Relaxed structures from a DFT study of interstitial O near the interface of amorphous ZrO2 on amorphous Al2O3

They can include metastable forms and reference structures, such as a clean host or a free molecule. Learned potentials proposed many of the starting structures, and made any amorphous part.

A periodic cell (Al52O159Zr40, charge +1, net moment 1 μB), relaxed in HSE06:
251
Lattice="11 0 0 0 11 0 0 0 23.5601" pbc="T T T"
O 0.712 4.482 0.106
Al 3.239 7.132 0.132
Zr 10.945 6.504 0.164
Zr 1.145 9.462 0.266
Zr 4.65 2.225 0.376
O 6.889 7.113 0.409
O 2.377 0.13 0.494
O 9.638 3.069 0.482
O 3.699 5.437 0.602
Zr 8.14 1.836 0.751
Zr 4.458 9.981 0.964
O 1.458 7.567 1.159
O 9.918 8.036 1.326
O 8.8 10.851 1.318
O 4.412 7.784 1.423
Zr 7.91 8.527 1.403
O 7.497 4.934 1.516
O 0.966 1.909 1.627
Zr 5.461 5.745 1.7
O 6.335 9.874 1.715
O 5.033 3.653 1.892
O 4.34 1.06 1.971
O 9.595 0.583 2.06
O 10.268 5.614 2.069
Zr 0.061 3.719 2.168
O 0.8 9.845 2.237
O 6.999 1.577 2.48
Zr 2.127 0.556 2.734
O 3.379 9.83 2.712
O 1.678 4.359 3.029
O 7.2 7.027 2.952
Zr 0.26 7.978 3.013
Zr 8.443 5.362 3.305
O 8.282 9.278 3.335
Zr 5.154 2.452 3.533
O 4.608 6.162 3.52
Zr 7.039 10.845 3.544
O 9.527 3.508 3.574
O 2.087 7.122 3.597
Zr 3.833 8.057 3.59
O 3.314 1.542 4.121
O 6.946 3.924 4.135
O 9.678 7.009 4.21
O 0.958 0.779 4.402
O 5.766 9.378 4.421
Zr 2.708 5.141 4.515
O 8.768 0.484 4.581
O 4.37 3.885 4.652
Zr 7.599 8.003 4.841
O 0.28 8.963 4.791
O 6.361 1.375 4.98
Zr 8.364 2.466 5.006
O 7.545 6.058 5.447
Zr 10.521 10.758 5.484
O 1.846 3.548 5.605
O 3.509 8.326 5.587
Zr 2.319 1.517 5.946
Zr 5.846 4.767 5.861
O 1.469 6.136 5.937
O 9.034 9.021 5.949
O 10.073 2.02 6.202
Zr 10.615 7.36 6.162
O 10.15 5.324 6.328
O 4.083 5.855 6.354
Zr 4.833 9.585 6.43
O 4.119 0.52 6.461
O 7.736 3.523 6.613
O 6.641 8.552 6.619
O 1.287 10.964 6.751
Zr 0.773 4.293 7.134
O 4.98 3.347 7.165
Zr 2.83 7.101 7.342
O 1.013 8.242 7.416
O 7.815 0.884 7.568
Zr 5.751 1.518 7.597
Zr 8.507 5.247 7.591
Zr 7.956 9.784 7.649
O 9.964 10.592 7.575
O 6.449 5.448 7.789
O 1.613 2.446 7.879
O 9.345 7.25 7.852
O 3.783 8.827 8.085
O 5.889 10.428 8.071
Zr 9.634 1.704 8.189
O 10.056 3.828 8.392
O 1.69 5.592 8.39
Zr 0.792 9.988 8.512
Zr 5.185 4.405 8.998
O 4.174 1.162 9.082
O 6.283 2.601 9.23
O 0.054 0.835 9.495
O 4.204 6.167 9.547
O 8.376 9.334 9.519
O 3.342 3.721 9.636
O 8.517 5.56 9.614
Zr 4.351 10.139 9.686
Zr 2.261 1.915 9.799
O 2.258 10.599 9.766
Zr 9.472 7.454 9.987
O 0.064 8.781 10.039
O 8.995 2.22 10.062
O 5.764 8.606 10.284
Zr 2.278 5.409 10.372
O 2.279 7.453 10.429
O 0.989 3.786 10.636
Zr 9.586 4.092 10.638
O 5.84 0.054 10.837
Zr 5.526 2.022 11.057
O 5.607 4.155 11.051
O 10.589 6.088 11.12
Zr 4.465 7.361 11.198
Zr 7.294 9.689 11.26
Zr 10.21 0.911 11.451
O 3.634 1.78 11.51
O 3.625 9.23 11.498
O 8.445 7.904 11.632
Zr 1.529 8.959 11.659
O 1.273 1.478 11.75
O 8.259 0.393 11.922
O 8.243 4.487 12.146
O 10.205 2.805 12.202
O 3.241 5.901 12.217
Al 6.53 4.891 12.289
O 6.171 6.624 12.251
O 10.925 10.149 12.298
Al 0.911 3.249 12.364
Al 2.694 1.251 12.943
O 6.421 2.133 12.887
Al 10.767 6.288 12.901
O 1.107 7.484 13.065
Al 7.558 7.387 13.167
O 6.983 9.14 13.208
O 0.65 4.803 13.267
O 2.067 10.487 13.429
Al 8.086 1.383 13.492
O 2.16 2.896 13.597
O 9.096 6.335 13.708
O 4.197 0.659 13.836
O 9.821 0.812 13.826
Al 2.761 6.559 13.834
O 6.618 4.661 14.044
Al 8.398 4.585 14.149
O 3.565 8.186 14.118
Al 0.276 10.702 14.083
Al 5.589 1.559 14.37
O 8.632 2.852 14.433
Al 3.553 10.025 14.44
O 7.002 0.503 14.689
O 4.377 5.886 14.691
Al 1.483 4.06 14.882
O 6.773 7.327 14.936
Al 6.838 9.74 14.87
O 0.801 1.177 15.149
Al 10.178 2.121 15.12
Al 4.911 7.556 15.207
Al 5.409 4.639 15.31
O 1.94 5.803 15.275
O 5.166 9.507 15.446
O 10.758 9.64 15.405
O 5.215 2.85 15.535
O 10.794 3.816 15.533
O 8.186 9.187 15.868
O 8.401 5.199 15.999
O 3.017 10.748 15.974
Al 8.173 7.316 16.132
O 2.359 3.154 16.196
Al 2.156 1.294 16.257
O 9.949 7.075 16.404
O 9.524 1.192 16.491
Al 10.195 5.168 16.637
Al 9.304 10.393 16.577
Al 0.034 8.445 16.684
O 4.35 7.39 16.877
Al 2.192 6.212 17.012
O 5.839 4.867 17.077
Al 4.342 10.283 17.179
Al 5.46 2.416 17.301
O 1.6 7.894 17.339
O 5.23 0.753 17.36
Al 7.623 4.614 17.531
O 7.206 2.813 17.576
O 0.659 5.487 17.573
O 7.354 7.158 17.733
Al 8.438 1.59 17.788
O 10.351 9.677 17.838
O 8.018 10.897 17.901
O 2.422 1.505 17.965
Al 2.503 3.349 17.974
Al 5.617 7.63 18.039
O 9.541 4.312 18.124
O 3.154 5.169 18.078
O 5.556 9.358 18.247
O 2.969 10.033 18.409
O 4.347 3.146 18.576
Al 4.862 4.967 18.622
Al 2.107 8.625 18.877
Al 6.939 10.12 19.013
O 1.146 3.523 19.153
Al 0.106 5.014 19.246
O 7.589 5.056 19.279
O 9.105 1.968 19.351
O 5.308 6.557 19.386
Al 2.642 0.46 19.456
Al 7.969 6.878 19.524
Al 10.655 10.325 19.464
O 9.702 6.777 19.705
O 0.811 0.583 19.774
Al 8.788 3.758 19.774
O 7.61 8.721 19.869
O 0.657 8.932 19.866
O 1.078 6.196 20.215
O 3.02 7.873 20.158
O 6.683 0.361 20.317
Al 0.955 2.268 20.382
O 5.316 4.378 20.422
O 2.707 1.951 20.487
Al 3.924 3.178 20.565
Al 10.961 7.51 20.63
O 9.393 10.651 20.636
O 10.237 4.149 20.732
Al 8.255 1.191 20.758
O 3.72 10.575 20.774
Al 2.656 6.287 21.018
O 7.825 2.97 21.077
Al 5.641 6.016 21.185
O 7.246 6.808 21.294
Al 5.248 0.224 21.436
O 2.974 4.514 21.351
Al 3.948 8.813 21.37
O 5.017 2.179 21.581
Al 7.194 8.553 21.603
Al 6.329 3.402 21.781
O 5.619 9.302 21.76
O 4.28 6.923 21.943
O 0.45 2.36 22.102
O 10.934 8.055 22.342
Al 9.43 10.439 22.395
O 8.426 0.894 22.532
Al 10.351 3.81 22.532
O 6.224 4.965 22.623
O 1.921 6.351 22.671
O 9.363 5.445 22.884
O 8.286 9.162 22.856
O 3.099 8.892 23.046
Al 2.472 4.557 23.114
O 10.994 10.872 23.065
O 5.113 0.336 23.211
O 2.789 2.789 23.418
Al 7.683 5.64 23.374
Al 1.342 1.546 23.457
O 6.587 2.664 23.451

A periodic cell (Al52O159Zr40, charge +1, net moment 1 μB), relaxed in HSE06:
251
Lattice="11 0 0 0 11 0 0 0 23.5601" pbc="T T T"
Al 7.69 5.695 0.042
O 0.728 4.579 0.103
Zr 1.214 9.521 0.068
Zr 10.975 6.582 0.201
O 2.336 0.255 0.355
Zr 4.727 2.309 0.446
O 9.628 3.062 0.53
O 3.879 5.471 0.494
O 6.807 7.151 0.619
Zr 8.129 1.748 0.798
Zr 4.361 10.087 1.032
O 9.653 7.938 1.14
Zr 7.844 8.843 1.097
O 1.173 7.936 1.437
O 4.215 7.879 1.428
O 8.448 10.864 1.409
O 0.965 2.07 1.586
O 7.458 4.982 1.686
O 6.122 9.814 1.83
O 4.271 1.116 1.997
O 5.043 3.708 2.021
Zr 5.36 5.816 1.951
O 0.491 10.499 1.977
Zr 10.939 3.796 2.185
O 10.334 5.762 2.159
O 6.902 1.638 2.52
O 2.939 9.935 2.53
Zr 2.202 0.872 2.75
O 10.729 9.971 2.859
O 1.589 4.206 3.094
Zr 10.513 7.767 3.054
Zr 2.882 7.956 3.217
O 8.273 8.894 3.156
O 3.838 6.184 3.318
Zr 7.294 10.796 3.412
O 6.539 6.585 3.519
O 9.446 3.513 3.609
Zr 8.185 5.223 3.551
Zr 5.233 2.497 3.678
O 1.279 6.903 3.852
O 3.376 1.706 4.187
O 8.961 0.577 4.309
O 1.066 0.721 4.413
O 6.925 3.839 4.374
O 9.315 6.827 4.385
Zr 2.559 5.048 4.563
O 6.091 9.617 4.577
O 4.393 4.074 4.674
Zr 7.43 7.941 4.922
O 10.979 8.787 4.941
O 3.449 8.546 5.002
O 6.465 1.412 5.104
Zr 8.386 2.387 5.118
Zr 10.468 10.707 5.478
O 1.838 3.419 5.66
O 7.537 5.905 5.765
O 8.636 9.37 5.773
Zr 2.318 1.404 5.996
Zr 5.708 4.915 6.045
O 10.14 1.831 6.235
O 1.611 5.952 6.23
Zr 10.876 7.129 6.18
Zr 4.741 9.44 6.199
O 4.124 0.415 6.333
O 10.235 5.13 6.309
O 4.167 6.071 6.541
O 6.467 8.293 6.69
O 1.285 10.804 6.729
O 7.989 3.274 6.873
O 4.935 3.283 7.162
Zr 0.793 4.117 7.24
Zr 5.722 1.392 7.459
O 1.082 8.101 7.514
O 7.763 0.76 7.554
Zr 8.542 5.154 7.566
Zr 7.815 9.677 7.595
O 9.928 10.472 7.573
O 9.446 7.207 7.73
Zr 2.814 6.931 7.825
O 1.662 2.289 7.896
O 6.473 5.228 7.985
O 3.738 8.763 7.981
O 5.816 10.347 7.952
Zr 9.505 1.641 8.19
O 10.118 3.706 8.457
Zr 0.722 9.924 8.478
O 1.561 5.413 8.596
O 4.024 0.997 8.925
Zr 5.143 4.187 9.059
O 6.179 2.38 9.228
O 0.012 0.773 9.492
O 4.155 6.018 9.481
O 8.392 9.229 9.473
O 8.623 5.524 9.586
Zr 4.326 10.043 9.567
Zr 2.274 1.77 9.802
O 3.261 3.622 9.772
O 2.2 10.443 9.821
Zr 9.499 7.395 9.927
O 0.073 8.711 10.046
O 8.949 2.172 10.101
O 2.328 7.374 10.209
O 5.793 8.504 10.179
Zr 2.194 5.295 10.517
Zr 9.642 4.024 10.632
O 0.883 3.705 10.671
O 5.852 10.937 10.72
Zr 5.629 1.868 11.125
O 5.642 4.017 11.08
O 10.662 6.054 11.105
Zr 4.523 7.263 11.095
Zr 7.318 9.601 11.191
Zr 10.22 0.843 11.443
O 3.662 9.089 11.441
O 3.715 1.601 11.464
O 8.473 7.836 11.591
Zr 1.567 8.926 11.555
O 1.309 1.425 11.763
O 8.269 0.311 11.921
O 10.201 2.711 12.248
O 8.289 4.456 12.161
O 3.268 5.937 12.207
O 6.202 6.543 12.203
Al 6.569 4.812 12.287
O 10.996 10.109 12.285
Al 0.906 3.157 12.387
Al 2.756 1.21 12.929
O 6.508 2.088 12.928
Al 10.795 6.267 12.875
O 1.158 7.45 12.997
Al 7.582 7.337 13.116
O 0.702 4.773 13.226
O 6.993 9.088 13.154
O 2.139 10.472 13.429
Al 8.151 1.325 13.509
O 2.237 2.888 13.56
O 9.131 6.319 13.699
O 4.283 0.636 13.814
O 9.855 0.746 13.847
Al 2.772 6.595 13.815
Al 8.433 4.549 14.145
O 6.643 4.607 14.051
O 3.575 8.188 14.146
Al 0.347 10.678 14.06
Al 5.662 1.517 14.399
O 8.677 2.816 14.449
Al 3.613 10.02 14.444
O 7.061 0.446 14.707
O 4.406 5.853 14.656
Al 6.876 9.673 14.828
Al 1.537 4.085 14.85
O 6.795 7.323 14.897
O 0.872 1.198 15.092
Al 10.243 2.119 15.093
Al 4.928 7.525 15.177
Al 5.418 4.596 15.304
O 1.965 5.834 15.255
O 5.205 9.49 15.436
O 10.824 9.644 15.395
O 10.847 3.833 15.509
O 5.255 2.785 15.58
O 8.242 9.17 15.831
O 8.447 5.202 15.975
O 3.111 10.836 15.964
Al 8.22 7.302 16.068
Al 2.197 1.355 16.231
O 2.405 3.201 16.177
O 9.988 7.082 16.387
O 9.65 1.221 16.498
Al 9.328 10.423 16.538
Al 10.256 5.192 16.623
Al 0.053 8.462 16.682
O 4.313 7.336 16.834
Al 2.277 6.267 16.99
O 5.852 4.876 17.055
Al 4.339 10.327 17.203
O 1.626 7.936 17.339
Al 5.52 2.402 17.359
Al 7.637 4.677 17.51
O 5.337 0.719 17.56
O 7.262 2.859 17.564
O 0.721 5.535 17.563
O 7.356 7.135 17.647
Al 8.531 1.666 17.747
O 10.362 9.71 17.818
O 8.025 10.993 17.791
O 2.454 1.564 17.945
Al 2.523 3.404 17.97
Al 5.614 7.612 17.969
O 9.59 4.388 18.13
O 3.177 5.185 18.084
O 5.501 9.327 18.191
O 2.948 10.102 18.405
O 4.388 3.166 18.579
Al 4.884 4.972 18.613
Al 6.83 10.292 18.836
Al 2.099 8.689 18.867
O 1.15 3.575 19.15
Al 0.133 5.076 19.235
O 9.164 2.042 19.323
O 7.61 5.123 19.258
O 5.312 6.573 19.328
Al 2.652 0.548 19.449
Al 8.008 6.977 19.417
Al 10.662 10.396 19.427
O 7.627 8.873 19.622
O 9.735 6.864 19.652
O 0.824 0.653 19.764
Al 8.809 3.831 19.765
O 0.661 9.005 19.868
O 3.025 7.947 20.149
O 6.67 0.453 20.253
O 1.088 6.248 20.261
Al 0.949 2.336 20.388
O 5.318 4.431 20.436
O 2.709 2.042 20.495
Al 3.931 3.258 20.622
Al 10.973 7.573 20.615
O 9.384 10.742 20.566
Al 8.247 1.262 20.691
O 3.742 10.7 20.737
O 10.232 4.232 20.765
O 7.815 3.011 21.012
Al 2.677 6.366 21.024
Al 5.772 6.069 21.105
O 7.271 6.999 21.13
Al 7.211 8.729 21.32
Al 3.987 8.953 21.268
Al 5.271 0.333 21.447
O 2.962 4.61 21.378
O 5.035 2.265 21.637
O 5.65 9.421 21.637
Al 6.384 3.473 21.808
O 4.396 6.988 21.849
O 0.467 2.437 22.119
O 0.036 8.084 22.335
Al 9.393 10.545 22.316
O 8.402 0.98 22.48
O 6.437 5.075 22.528
Al 10.334 3.872 22.573
O 8.272 9.231 22.629
O 2.038 6.507 22.785
O 3.177 8.966 22.945
O 9.365 5.507 23.015
O 10.953 10.811 22.97
Al 2.523 4.666 23.15
O 5.138 0.391 23.245
Al 1.451 1.748 23.453
O 6.63 2.745 23.491
O 2.873 2.918 23.452
Al 3.594 7.167 23.468

A periodic cell (Al52O159Zr40), relaxed in HSE06:
251
Lattice="11 0 0 0 11 0 0 0 23.5601" pbc="T T T"
O 0.73 4.501 0.113
Zr 0.01 6.541 0.183
Zr 1.118 9.474 0.314
Zr 4.618 2.22 0.446
O 2.309 0.134 0.483
O 9.614 3.05 0.467
O 3.869 5.351 0.48
O 6.986 7.176 0.488
Zr 8.098 1.793 0.788
O 9.863 8.125 1.012
Zr 7.926 8.839 1.014
Zr 4.403 9.99 1.026
O 1.346 7.638 1.432
O 4.31 7.711 1.437
O 8.486 10.915 1.359
O 0.878 1.926 1.614
O 7.402 4.924 1.577
O 6.212 9.74 1.738
Zr 5.387 5.705 1.922
O 4.278 1.005 1.986
O 4.973 3.607 2.047
Zr 0.079 3.815 2.074
O 10.216 5.711 2.076
O 0.554 9.958 2.219
O 6.883 1.582 2.545
O 3.139 9.788 2.611
Zr 1.999 0.573 2.751
Zr 10.635 8.163 2.932
O 1.678 4.282 3.03
O 8.466 8.962 3.072
O 9.329 3.261 3.19
Zr 2.978 7.844 3.229
O 6.714 6.668 3.347
Zr 7.398 10.761 3.324
Zr 8.303 5.323 3.405
O 3.947 6.066 3.381
Zr 5.149 2.309 3.627
O 1.212 7.063 3.93
O 3.253 1.553 4.112
O 6.989 3.924 4.234
O 8.926 0.638 4.325
O 9.448 6.98 4.315
O 9.741 4.016 4.38
O 0.936 0.719 4.46
O 6.14 9.643 4.485
Zr 2.725 4.849 4.606
O 4.448 3.842 4.751
O 10.991 9.048 4.797
Zr 7.512 7.954 4.877
Zr 8.298 2.467 5.137
O 3.502 8.397 5.052
O 6.386 1.556 5.228
O 1.744 3.352 5.641
Zr 10.361 10.796 5.572
O 7.547 6.011 5.72
Zr 0.158 7.167 5.769
O 8.623 9.429 5.782
Zr 2.298 1.37 5.977
Zr 5.885 4.725 6.026
O 1.719 5.865 6.101
Zr 4.795 9.436 6.15
O 4.131 0.389 6.31
O 10.022 1.896 6.311
O 4.22 5.888 6.477
O 10.265 5.509 6.571
O 6.456 8.299 6.608
O 7.765 3.541 6.751
O 1.269 10.839 6.781
O 4.923 3.242 7.225
Zr 0.726 4.136 7.24
O 1.058 8.043 7.372
Zr 5.75 1.359 7.466
O 7.781 0.769 7.587
Zr 8.473 5.365 7.612
O 9.932 10.427 7.626
Zr 2.919 6.853 7.676
Zr 7.854 9.509 7.676
O 1.617 2.337 7.915
O 3.738 8.713 7.928
O 6.419 5.302 8.005
O 8.848 7.535 7.983
O 5.829 10.301 7.956
Zr 9.523 1.571 8.275
O 10.034 3.707 8.421
O 1.611 5.415 8.519
Zr 0.737 9.825 8.457
O 3.981 0.966 8.901
Zr 5.116 4.189 9.043
O 6.165 2.373 9.254
O 4.113 6.038 9.438
O 0.023 0.731 9.523
Zr 4.314 10.017 9.53
O 8.618 5.555 9.628
O 8.436 9.509 9.659
Zr 2.263 1.754 9.778
O 3.236 3.625 9.786
O 2.192 10.383 9.81
Zr 9.397 7.497 9.994
O 0.063 8.682 10.039
O 8.955 2.167 10.134
O 5.791 8.499 10.161
O 2.3 7.385 10.269
Zr 2.167 5.324 10.482
Zr 9.627 4.054 10.629
O 0.834 3.751 10.661
O 5.763 10.949 10.74
Zr 5.607 1.893 11.142
O 5.62 4.041 11.077
O 10.614 6.085 11.121
Zr 4.498 7.266 11.081
Zr 7.248 9.676 11.252
Zr 10.182 0.844 11.46
O 3.691 1.62 11.464
O 3.668 9.085 11.451
O 8.381 7.885 11.644
Zr 1.562 8.929 11.554
O 1.284 1.44 11.747
O 8.198 0.383 11.972
O 8.264 4.461 12.168
O 3.252 5.919 12.199
O 6.158 6.557 12.223
O 10.185 2.72 12.263
Al 6.543 4.828 12.289
O 10.955 10.103 12.289
Al 0.884 3.176 12.371
Al 2.724 1.221 12.916
Al 10.773 6.281 12.881
O 6.456 2.125 12.961
O 1.143 7.455 13.018
O 0.671 4.781 13.234
Al 7.516 7.362 13.155
O 6.925 9.114 13.216
O 2.11 10.471 13.406
Al 8.108 1.358 13.537
O 2.208 2.896 13.551
O 9.1 6.338 13.71
O 4.238 0.646 13.83
Al 2.748 6.591 13.805
O 9.816 0.745 13.86
O 6.624 4.63 14.054
Al 8.413 4.566 14.135
Al 0.315 10.673 14.053
O 3.553 8.191 14.153
Al 5.61 1.536 14.415
Al 3.571 10.018 14.436
O 8.654 2.835 14.463
O 7.019 0.483 14.743
O 4.377 5.864 14.664
Al 1.512 4.08 14.842
O 6.76 7.31 14.926
Al 6.84 9.715 14.872
O 0.848 1.192 15.076
Al 10.223 2.12 15.088
Al 4.899 7.532 15.189
Al 5.401 4.619 15.305
O 1.943 5.825 15.253
O 10.805 9.641 15.398
O 10.826 3.828 15.509
O 5.169 9.503 15.463
O 5.212 2.819 15.574
O 8.218 9.172 15.835
O 8.423 5.211 15.974
O 3.054 10.796 15.96
Al 8.202 7.296 16.072
Al 2.173 1.331 16.219
O 2.374 3.182 16.169
O 9.972 7.08 16.389
O 9.63 1.219 16.495
Al 9.319 10.419 16.532
Al 10.228 5.182 16.617
Al 0.041 8.456 16.686
O 4.31 7.351 16.851
Al 2.234 6.243 16.989
O 5.836 4.886 17.058
Al 4.336 10.298 17.172
Al 5.487 2.405 17.337
O 1.611 7.917 17.342
O 5.281 0.73 17.479
O 7.23 2.853 17.549
Al 7.62 4.669 17.508
O 0.688 5.515 17.562
Al 8.499 1.66 17.735
O 7.355 7.136 17.663
O 10.338 9.698 17.815
O 8.006 10.984 17.786
O 2.432 1.534 17.93
Al 2.497 3.376 17.958
Al 5.613 7.61 17.981
O 9.552 4.367 18.11
O 3.153 5.169 18.069
O 5.525 9.332 18.19
O 2.964 10.061 18.397
O 4.36 3.155 18.565
Al 4.859 4.97 18.609
Al 2.111 8.653 18.875
Al 6.867 10.245 18.86
O 1.126 3.548 19.133
Al 0.106 5.055 19.234
O 9.123 2.034 19.31
O 7.594 5.116 19.256
O 5.288 6.566 19.332
Al 2.644 0.502 19.432
Al 8.019 6.957 19.427
Al 10.658 10.367 19.424
O 7.669 8.854 19.644
O 0.822 0.619 19.742
O 9.746 6.831 19.658
Al 8.777 3.813 19.756
O 0.654 8.973 19.843
O 1.091 6.209 20.244
O 3.009 7.91 20.178
O 6.666 0.408 20.257
Al 0.952 2.299 20.367
O 5.298 4.41 20.415
O 2.706 1.998 20.454
Al 3.932 3.208 20.57
Al 10.994 7.546 20.623
O 9.415 10.767 20.581
Al 8.231 1.254 20.69
O 10.209 4.211 20.731
O 3.703 10.639 20.757
O 7.78 3 21.005
Al 2.674 6.304 21.024
Al 5.758 6.046 21.099
O 7.261 6.981 21.123
O 2.953 4.53 21.35
Al 7.218 8.711 21.338
Al 3.943 8.9 21.342
Al 5.24 0.286 21.432
O 5.018 2.209 21.584
O 5.634 9.369 21.644
Al 6.341 3.429 21.813
O 4.37 6.929 21.874
O 0.432 2.403 22.079
O 0.08 8.057 22.33
Al 9.456 10.617 22.337
O 8.409 1.011 22.475
Al 10.313 3.836 22.528
O 6.428 5.043 22.501
O 8.324 9.282 22.582
O 2.021 6.383 22.755
O 9.395 5.483 22.943
O 3.149 8.877 23.039
O 0.015 10.927 23.039
Al 2.515 4.541 23.118
O 5.071 0.336 23.218
Al 1.266 1.524 23.446
O 2.764 2.772 23.432
O 6.536 2.693 23.49
Al 7.721 5.657 23.521
Al 3.536 7.073 23.504
